When conduction electrons in NaCd4P3 (R-3m) is calculated with HSE06+SOC, the Seebeck coefficient S at T = 600 K and doping concentration 1e+18 cm⁻³ is -296 uV/K, the Seebeck coefficient S at T = 600 K and doping concentration 1e+19 cm⁻³ is -138 uV/K and the Seebeck coefficient S at T = 600 K and doping concentration 1e+20 cm⁻³ is -72 uV/K.
We ran HSE06+SOC on conduction electrons in strontium titanate (SrTiO3) (R-3c) and found that its Seebeck coefficient S at T = 600 K and doping concentration 1e+18 cm⁻³ is -698 uV/K, its Seebeck coefficient S at T = 600 K and doping concentration 1e+19 cm⁻³ is -500 uV/K, its Seebeck coefficient S at T = 600 K and doping concentration 1e+20 cm⁻³ is -305 uV/K and its Seebeck coefficient S at T = 600 K and doping concentration 1e+21 cm⁻³ is -131 uV/K.
We ran HSE06+SOC on conduction electrons in Na3BiO4 (P2/c) and found that its Seebeck coefficient S at T = 600 K and doping concentration 1e+18 cm⁻³ is -475 uV/K, its Seebeck coefficient S at T = 600 K and doping concentration 1e+19 cm⁻³ is -280 uV/K and its Seebeck coefficient S at T = 600 K and doping concentration 1e+20 cm⁻³ is -113 uV/K.
We ran r²SCAN+SOC on conduction electrons in SrZrSiO5 (C2/c) and found that its Seebeck coefficient S at T = 600 K and doping concentration 1e+18 cm⁻³ is -653 uV/K, its Seebeck coefficient S at T = 600 K and doping concentration 1e+19 cm⁻³ is -455 uV/K, its Seebeck coefficient S at T = 600 K and doping concentration 1e+20 cm⁻³ is -265 uV/K and its Seebeck coefficient S at T = 600 K and doping concentration 1e+21 cm⁻³ is -113 uV/K.
We ran r²SCAN+SOC on conduction electrons in yttrium(III) selenide (Y2Se3) (Fddd) and found that its Seebeck coefficient S at T = 600 K and doping concentration 1e+18 cm⁻³ is -591 uV/K, its Seebeck coefficient S at T = 600 K and doping concentration 1e+19 cm⁻³ is -393 uV/K, its Seebeck coefficient S at T = 600 K and doping concentration 1e+20 cm⁻³ is -204 uV/K and its Seebeck coefficient S at T = 600 K and doping concentration 1e+21 cm⁻³ is -59 uV/K.
We ran HSE06+SOC on conduction electrons in mullite-type Bi2Ga4O9 and found that its Seebeck coefficient S at T = 600 K and doping concentration 1e+18 cm⁻³ is -562 uV/K, its Seebeck coefficient S at T = 600 K and doping concentration 1e+19 cm⁻³ is -365 uV/K, its Seebeck coefficient S at T = 600 K and doping concentration 1e+20 cm⁻³ is -184 uV/K and its Seebeck coefficient S at T = 600 K and doping concentration 1e+21 cm⁻³ is -62 uV/K.
When holes in CsCl-type strontium sulfide is calculated with r²SCAN+SOC, the Seebeck coefficient S at T = 600 K and doping concentration 1e+18 cm⁻³ is 631 uV/K, the Seebeck coefficient S at T = 600 K and doping concentration 1e+19 cm⁻³ is 434 uV/K, the Seebeck coefficient S at T = 600 K and doping concentration 1e+20 cm⁻³ is 242 uV/K and the Seebeck coefficient S at T = 600 K and doping concentration 1e+21 cm⁻³ is 96 uV/K.
When electrons in Ti2GeO6 (P42/mnm) is calculated with r²SCAN+SOC, the Seebeck coefficient S at T = 600 K and doping concentration 1e+18 cm⁻³ is -661 uV/K, the Seebeck coefficient S at T = 600 K and doping concentration 1e+19 cm⁻³ is -463 uV/K, the Seebeck coefficient S at T = 600 K and doping concentration 1e+20 cm⁻³ is -269 uV/K and the Seebeck coefficient S at T = 600 K and doping concentration 1e+21 cm⁻³ is -104 uV/K.
We ran r²SCAN+SOC on holes in Ta2PtSe7 (C2/m) (remark: The undoped crystal's own electrons and holes change the coefficient by 10 μV/K or more up to 10²⁰ per cm³ at 300 K, up to 10²¹ at 600 K and up to 10²¹ at 900 K, and the second set's often at heavier doping and lower temperature too. Those values, of which some even have their sign reversed, hang on the overlap, and on giving electrons and holes the same relaxation time. r2SCAN can close a real gap. HSE06 gives these bands no gap) and found that its Seebeck coefficient S at T = 600 K and doping concentration 1e+18 cm⁻³ is -11 uV/K, its Seebeck coefficient S at T = 600 K and doping concentration 1e+19 cm⁻³ is -11 uV/K, its Seebeck coefficient S at T = 600 K and doping concentration 1e+20 cm⁻³ is -10 uV/K and its Seebeck coefficient S at T = 600 K and doping concentration 1e+21 cm⁻³ is 39 uV/K.
We ran r²SCAN+SOC on holes in indium monotelluride (InTe) (R3m) (remark: The undoped crystal's own electrons and holes change the coefficient by 10 μV/K or more up to 10¹⁸ per cm³ at 900 K, and the second set's often at heavier doping and lower temperature too. Those values hang on the gap, and on giving electrons and holes the same relaxation time. r2SCAN usually makes a gap too narrow. HSE06 gives these bands a gap of 0.90 eV) and found that its Seebeck coefficient S at T = 600 K and doping concentration 1e+18 cm⁻³ is 444 uV/K, its Seebeck coefficient S at T = 600 K and doping concentration 1e+19 cm⁻³ is 257 uV/K and its Seebeck coefficient S at T = 600 K and doping concentration 1e+20 cm⁻³ is 102 uV/K.
We ran r²SCAN+SOC on holes in bismuth telluride (Bi2Te3) (R3m) (remark: The undoped crystal's own electrons and holes change the coefficient by 10 μV/K or more up to 10¹⁸ per cm³ at 300 K, up to 10²⁰ at 600 K and up to 10²⁰ at 900 K, and the second set's often at heavier doping and lower temperature too. Those values, of which some even have their sign reversed, hang on the gap, and on giving electrons and holes the same relaxation time. r2SCAN usually makes a gap too narrow. HSE06 gives these bands a gap of 0.25 eV) and found that its Seebeck coefficient S at T = 600 K and doping concentration 1e+18 cm⁻³ is -66 uV/K, its Seebeck coefficient S at T = 600 K and doping concentration 1e+19 cm⁻³ is 75 uV/K, its Seebeck coefficient S at T = 600 K and doping concentration 1e+20 cm⁻³ is 256 uV/K and its Seebeck coefficient S at T = 600 K and doping concentration 1e+21 cm⁻³ is 127 uV/K.
When conduction electrons in BaLaAgSeS2 (Cmcm) is calculated with HSE06+SOC, the Seebeck coefficient S at T = 600 K and doping concentration 1e+18 cm⁻³ is -563 uV/K, the Seebeck coefficient S at T = 600 K and doping concentration 1e+19 cm⁻³ is -366 uV/K, the Seebeck coefficient S at T = 600 K and doping concentration 1e+20 cm⁻³ is -179 uV/K and the Seebeck coefficient S at T = 600 K and doping concentration 1e+21 cm⁻³ is -53 uV/K.
We ran r²SCAN+SOC on holes in brizziite (sodium antimonate) (remark: The holes are so heavy that they may hop rather than move in bands, which the calculation assumes) and found that its Seebeck coefficient S at T = 600 K and doping concentration 1e+18 cm⁻³ is 898 uV/K, its Seebeck coefficient S at T = 600 K and doping concentration 1e+19 cm⁻³ is 700 uV/K, its Seebeck coefficient S at T = 600 K and doping concentration 1e+20 cm⁻³ is 502 uV/K and its Seebeck coefficient S at T = 600 K and doping concentration 1e+21 cm⁻³ is 304 uV/K.
When conduction electrons in Zn5Te4Se (P3m1) is calculated with r²SCAN+SOC (remark: The undoped crystal's own electrons and holes change the coefficient by 10 μV/K or more up to 10¹⁸ per cm³ at 900 K, and the second set's often at heavier doping and lower temperature too. Those values hang on the gap, and on giving electrons and holes the same relaxation time. r2SCAN usually makes a gap too narrow. HSE06 gives these bands a gap of 1.22 eV), the Seebeck coefficient S at T = 600 K and doping concentration 1e+18 cm⁻³ is -363 uV/K, the Seebeck coefficient S at T = 600 K and doping concentration 1e+19 cm⁻³ is -172 uV/K and the Seebeck coefficient S at T = 600 K and doping concentration 1e+20 cm⁻³ is -40 uV/K.
We ran r²SCAN+SOC on holes in orthorhombic barium metasilicate (remark: The holes are so heavy that they may hop rather than move in bands, which the calculation assumes) and found that its Seebeck coefficient S at T = 600 K and doping concentration 1e+18 cm⁻³ is 832 uV/K, its Seebeck coefficient S at T = 600 K and doping concentration 1e+19 cm⁻³ is 633 uV/K, its Seebeck coefficient S at T = 600 K and doping concentration 1e+20 cm⁻³ is 435 uV/K and its Seebeck coefficient S at T = 600 K and doping concentration 1e+21 cm⁻³ is 238 uV/K.
When holes in Mg2TeS (I-42d) is calculated with r²SCAN+SOC, the Seebeck coefficient S at T = 600 K and doping concentration 1e+18 cm⁻³ is 770 uV/K, the Seebeck coefficient S at T = 600 K and doping concentration 1e+19 cm⁻³ is 572 uV/K, the Seebeck coefficient S at T = 600 K and doping concentration 1e+20 cm⁻³ is 375 uV/K and the Seebeck coefficient S at T = 600 K and doping concentration 1e+21 cm⁻³ is 188 uV/K.
When holes in TaSbF10 (P-1) is calculated with r²SCAN+SOC (remark: The holes are so heavy that they may hop rather than move in bands, which the calculation assumes), the Seebeck coefficient S at T = 600 K and doping concentration 1e+18 cm⁻³ is 875 uV/K, the Seebeck coefficient S at T = 600 K and doping concentration 1e+19 cm⁻³ is 677 uV/K, the Seebeck coefficient S at T = 600 K and doping concentration 1e+20 cm⁻³ is 479 uV/K and the Seebeck coefficient S at T = 600 K and doping concentration 1e+21 cm⁻³ is 284 uV/K.
When conduction electrons in Ba4Bi2O9 (P-1) is calculated with HSE06+SOC, the Seebeck coefficient S at T = 600 K and doping concentration 1e+18 cm⁻³ is -563 uV/K, the Seebeck coefficient S at T = 600 K and doping concentration 1e+19 cm⁻³ is -367 uV/K, the Seebeck coefficient S at T = 600 K and doping concentration 1e+20 cm⁻³ is -183 uV/K and the Seebeck coefficient S at T = 600 K and doping concentration 1e+21 cm⁻³ is -47 uV/K.
We ran r²SCAN+SOC on holes in La3Ta2N5Se2 (I4/mmm) (remark: The undoped crystal's own electrons and holes change the coefficient by 10 μV/K or more up to 10¹⁹ per cm³ at 600 K and up to 10²⁰ at 900 K, and the second set's often at heavier doping and lower temperature too. Those values, of which some even have their sign reversed, hang on the gap, and on giving electrons and holes the same relaxation time. r2SCAN usually makes a gap too narrow. HSE06 gives these bands a gap of 0.72 eV) and found that its Seebeck coefficient S at T = 600 K and doping concentration 1e+18 cm⁻³ is -13 uV/K, its Seebeck coefficient S at T = 600 K and doping concentration 1e+19 cm⁻³ is 304 uV/K, its Seebeck coefficient S at T = 600 K and doping concentration 1e+20 cm⁻³ is 172 uV/K and its Seebeck coefficient S at T = 600 K and doping concentration 1e+21 cm⁻³ is 86 uV/K.
We ran HSE06+SOC on electrons in Ba3ScTe5 (P63/mcm) and found that its Seebeck coefficient S at T = 600 K and doping concentration 1e+18 cm⁻³ is 1 uV/K, its Seebeck coefficient S at T = 600 K and doping concentration 1e+19 cm⁻³ is 1 uV/K, its Seebeck coefficient S at T = 600 K and doping concentration 1e+20 cm⁻³ is 3 uV/K and its Seebeck coefficient S at T = 600 K and doping concentration 1e+21 cm⁻³ is 13 uV/K.
When holes in Sr2GeO4 (P21/c) is calculated with r²SCAN+SOC (remark: The holes are so heavy that they may hop rather than move in bands, which the calculation assumes), the Seebeck coefficient S at T = 600 K and doping concentration 1e+18 cm⁻³ is 807 uV/K, the Seebeck coefficient S at T = 600 K and doping concentration 1e+19 cm⁻³ is 609 uV/K, the Seebeck coefficient S at T = 600 K and doping concentration 1e+20 cm⁻³ is 410 uV/K and the Seebeck coefficient S at T = 600 K and doping concentration 1e+21 cm⁻³ is 208 uV/K.
We ran r²SCAN+SOC on conduction electrons in cubic zirconia (Fm-3m) and found that its Seebeck coefficient S at T = 600 K and doping concentration 1e+18 cm⁻³ is -654 uV/K, its Seebeck coefficient S at T = 600 K and doping concentration 1e+19 cm⁻³ is -457 uV/K, its Seebeck coefficient S at T = 600 K and doping concentration 1e+20 cm⁻³ is -263 uV/K and its Seebeck coefficient S at T = 600 K and doping concentration 1e+21 cm⁻³ is -111 uV/K.
When conduction electrons in Ag3(PF6)F2 (C222) is calculated with HSE06+SOC, the Seebeck coefficient S at T = 600 K and doping concentration 1e+18 cm⁻³ is -549 uV/K, the Seebeck coefficient S at T = 600 K and doping concentration 1e+19 cm⁻³ is -352 uV/K, the Seebeck coefficient S at T = 600 K and doping concentration 1e+20 cm⁻³ is -168 uV/K and the Seebeck coefficient S at T = 600 K and doping concentration 1e+21 cm⁻³ is -43 uV/K.
We ran r²SCAN+SOC on conduction electrons in Tl3TaS4 (I-43m) and found that its Seebeck coefficient S at T = 600 K and doping concentration 1e+18 cm⁻³ is -598 uV/K, its Seebeck coefficient S at T = 600 K and doping concentration 1e+19 cm⁻³ is -401 uV/K, its Seebeck coefficient S at T = 600 K and doping concentration 1e+20 cm⁻³ is -214 uV/K and its Seebeck coefficient S at T = 600 K and doping concentration 1e+21 cm⁻³ is -98 uV/K.
When holes in guanidinium tribromocadmate (CdCN3H6Br3) (C2/c) is calculated with HSE06+SOC, the Seebeck coefficient S at T = 600 K and doping concentration 1e+18 cm⁻³ is 748 uV/K, the Seebeck coefficient S at T = 600 K and doping concentration 1e+19 cm⁻³ is 550 uV/K, the Seebeck coefficient S at T = 600 K and doping concentration 1e+20 cm⁻³ is 351 uV/K and the Seebeck coefficient S at T = 600 K and doping concentration 1e+21 cm⁻³ is 146 uV/K.
We ran r²SCAN+SOC on holes in tin sesquisulfide (Sn2S3) (P21/m) (remark: The undoped crystal's own electrons and holes change the coefficient by 10 μV/K or more up to 10¹⁸ per cm³ at 600 K and up to 10¹⁹ at 900 K, and the second set's often at heavier doping and lower temperature too. Those values, of which some even have their sign reversed, hang on the gap, and on giving electrons and holes the same relaxation time. r2SCAN usually makes a gap too narrow. HSE06 gives these bands a gap of 0.95 eV) and found that its Seebeck coefficient S at T = 600 K and doping concentration 1e+18 cm⁻³ is 452 uV/K, its Seebeck coefficient S at T = 600 K and doping concentration 1e+19 cm⁻³ is 358 uV/K, its Seebeck coefficient S at T = 600 K and doping concentration 1e+20 cm⁻³ is 181 uV/K and its Seebeck coefficient S at T = 600 K and doping concentration 1e+21 cm⁻³ is 69 uV/K.
When conduction electrons in indium(III) selenide (In2Se3) (Imm2) is calculated with r²SCAN+SOC (remark: The undoped crystal's own electrons and holes change the coefficient by 10 μV/K or more up to 10¹⁸ per cm³ at 900 K, and the second set's often at heavier doping and lower temperature too. Those values hang on the gap, and on giving electrons and holes the same relaxation time. r2SCAN usually makes a gap too narrow. HSE06 gives these bands a gap of 1.14 eV), the Seebeck coefficient S at T = 600 K and doping concentration 1e+18 cm⁻³ is -335 uV/K, the Seebeck coefficient S at T = 600 K and doping concentration 1e+19 cm⁻³ is -157 uV/K and the Seebeck coefficient S at T = 600 K and doping concentration 1e+20 cm⁻³ is -51 uV/K.
When holes in monoclinic rubidium tantalate (C2/m) is calculated with HSE06+SOC (remark: The holes are so heavy that they may hop rather than move in bands, which the calculation assumes), the Seebeck coefficient S at T = 600 K and doping concentration 1e+18 cm⁻³ is 786 uV/K, the Seebeck coefficient S at T = 600 K and doping concentration 1e+19 cm⁻³ is 587 uV/K, the Seebeck coefficient S at T = 600 K and doping concentration 1e+20 cm⁻³ is 389 uV/K and the Seebeck coefficient S at T = 600 K and doping concentration 1e+21 cm⁻³ is 189 uV/K.
When holes in BaGa4O7 (C2/c) is calculated with HSE06+SOC, the Seebeck coefficient S at T = 600 K and doping concentration 1e+18 cm⁻³ is 716 uV/K, the Seebeck coefficient S at T = 600 K and doping concentration 1e+19 cm⁻³ is 518 uV/K, the Seebeck coefficient S at T = 600 K and doping concentration 1e+20 cm⁻³ is 318 uV/K and the Seebeck coefficient S at T = 600 K and doping concentration 1e+21 cm⁻³ is 105 uV/K.
We ran r²SCAN+SOC on conduction electrons in Ba2MgSbAs (Cmc21) and found that its Seebeck coefficient S at T = 600 K and doping concentration 1e+18 cm⁻³ is -494 uV/K, its Seebeck coefficient S at T = 600 K and doping concentration 1e+19 cm⁻³ is -299 uV/K, its Seebeck coefficient S at T = 600 K and doping concentration 1e+20 cm⁻³ is -132 uV/K and its Seebeck coefficient S at T = 600 K and doping concentration 1e+21 cm⁻³ is -60 uV/K.
We ran HSE06+SOC on conduction electrons in Ba3In4O9 (R32) and found that its Seebeck coefficient S at T = 600 K and doping concentration 1e+18 cm⁻³ is -419 uV/K, its Seebeck coefficient S at T = 600 K and doping concentration 1e+19 cm⁻³ is -227 uV/K and its Seebeck coefficient S at T = 600 K and doping concentration 1e+20 cm⁻³ is -78 uV/K.
When holes in Ca4Ni3C5 (C2/m) is calculated with HSE06+SOC, the Seebeck coefficient S at T = 600 K and doping concentration 1e+18 cm⁻³ is -7 uV/K, the Seebeck coefficient S at T = 600 K and doping concentration 1e+19 cm⁻³ is -7 uV/K, the Seebeck coefficient S at T = 600 K and doping concentration 1e+20 cm⁻³ is -6 uV/K and the Seebeck coefficient S at T = 600 K and doping concentration 1e+21 cm⁻³ is -5 uV/K.